Calculated properties

AlN with dual cation substitution by Ca (8.33%) and Ti (8.33%) in the layered-hexagonal (h-BN-type) phase, layers held planar, σ = 0, single SQS configuration, Al40Ca4Ti4N48
functional: HSE06 on r2SCAN+rVV10 geometries
remark: not checked against measurements
highest filled level relative to the wurtzite phase's (aligned at the anions): 0.62 eV
lowest empty level relative to the wurtzite phase's (aligned at the anions): 0.04 eV

GaN with dual cation substitution by Ca (16.7%) and Ti (16.7%) in the layered-hexagonal (h-BN-type) phase, layers held planar, σ = 0, single SQS configuration, Ga32Ca8Ti8N48
functional: HSE06 on r2SCAN+rVV10 geometries
remark: not checked against measurements
highest filled level relative to the wurtzite phase's (aligned at the anions): 0.24 eV
lowest empty level relative to the wurtzite phase's (aligned at the anions): -0.37 eV

rock-salt GaN with 18.8% Zr substitution and 6.25% compensating cation vacancies (both per cation site), σ = 0, single SQS configuration, Ga36Zr9N48
functional: HSE06 on r2SCAN+rVV10 geometries
remark: not checked against measurements
highest filled level relative to the wurtzite phase's (aligned at the anions): -0.29 eV
lowest empty level relative to the wurtzite phase's (aligned at the anions): -0.07 eV

rocksalt-structured AlN with substitutional Sc at a cation fraction of 41.7%, σ = 0, single SQS configuration, Al28Sc20N48
functional: HSE06 on r2SCAN+rVV10 geometries
remark: not checked against measurements
highest filled level relative to the wurtzite phase's (aligned at the anions): 1.22 eV
lowest empty level relative to the wurtzite phase's (aligned at the anions): -1.12 eV

B1-phase AlN with Zn occupying 4.17% and Zr occupying 4.17% of cation sites, σ = 0, single SQS configuration, Al44Zn2Zr2N48
functional: HSE06 on r2SCAN+rVV10 geometries
remark: not checked against measurements
highest filled level relative to the wurtzite phase's (aligned at the anions): 0.62 eV
lowest empty level relative to the wurtzite phase's (aligned at the anions): -0.36 eV

AlN:Lu (25 cat%), layered hexagonal structure with the layers fixed flat, σ = 0, single SQS configuration, Al36Lu12N48
functional: HSE06 on r2SCAN+rVV10 geometries
remark: not checked against measurements
highest filled level relative to the wurtzite phase's (aligned at the anions): 1.25 eV
lowest empty level relative to the wurtzite phase's (aligned at the anions): -0.19 eV

rocksalt-structured Al0.67Sc0.33N with substitutional Y at a cation fraction of 8.33%, σ = 0, single SQS configuration, Al28Sc16Y4N48
functional: HSE06 on r2SCAN+rVV10 geometries
remark: not checked against measurements
highest filled level relative to the wurtzite phase's (aligned at the anions): 1.07 eV
lowest empty level relative to the wurtzite phase's (aligned at the anions): -1.13 eV

layered hexagonal (held flat) GaN with Zn on 8.33% of the cation sites and Nb on 4.17% of the cation sites, stress-free, one quasi-random Ga42Zn4Nb2N48 cell
functional: HSE06 on r2SCAN+rVV10 geometries
remark: not checked against measurements
highest filled level relative to the wurtzite phase's (aligned at the anions): 0.37 eV
lowest empty level relative to the wurtzite phase's (aligned at the anions): -0.02 eV